DFT results

At the rev-vdW-DF2 level, the reaction SiH4* + Cl* → SiH3* + HCl* on Rh(211) precovered with 5.6 Cl per nm² (1.07 nm² cell) (remark: not checked against measurements; an adsorbed state may be short-lived; only a state on top of the layer, and a chemisorbed one may have been missed; it may split as it lands) shows an energy of reaction with all species adsorbed separately of -1.77 eV. At the r²SCAN+rVV10 level, the removal of one surface atom as H2O(g) on rearranged form of bare monoclinic ZrO2(001), after adsorbing 5.6 HBr per nm² (1.07 nm² cell) (remark: not checked against measurements; a rebuilt layer, which a real surface needn't reach; an upper bound) shows a lowest removal energy found among the sites, with any ligands supplied by the surface of 1.47 eV.